Computed values

- AlH(CH3) adsorbed on Al-terminated RuAl(100) precovered with 11.2 CO per nm², 1.07 nm² cell: RPBE//rev-vdW-DF2 (remark: the same calculation in rev-vdW-DF2 missed its lab check on clean surfaces; the layer rearranges into a higher form than its reference, and a lower one may exist; an adsorbed state may be short-lived; it binds differently on the clean surface) adsorption energy relative to that on the clean surface (positive = destabilized) 1.31 eV
- AlN with 8.33% of anion sites occupied by P, in the layered hexagonal form held flat, stress-free, Al48P4N44 cell: HSE06 on r2SCAN+rVV10 geometries (remark: not checked against measurements) relative energy with respect to the wurtzite phase 357.2 meV per formula unit